DFT results

SiH3 adsorbed on Rh(111) precovered with 1.3 hfac per nm², 1.57 nm² cell, hfac: hexafluoroacetylacetonate | rev-vdW-DF2 | shortest adsorbate-to-substrate Si–Rh bond distance 2.28 angstrom | shortest adsorbate-to-substrate H–Rh bond distance 1.61 angstrom | d_max(Si-H) within the adsorbate 1.90 angstrom